Compound; Space group; System; Theory; Remark; Result
Cu2GeSSe2; #36; -; PBEsol+D3(BJ); doubtful: it includes the strain energy of another functional's geometry; E_f -0.22 eV/atom
anti-CdI2-type Ti2O; -; -; PBEsol; -; E_f -1.93 eV/atom
Nb2Co2SiGe; #26; SL with (m, n) = (4, 4); BEEF-vdW; -; electronic DOS in a window of about ±0.4 eV centered on the Fermi energy 0.588 states/eV per atom
LiLa2AuO2S2; #115; -; MACE-MPA-0+D3(BJ) (machine-learned potential); -; cell volume per atom 17.3 Å3/atom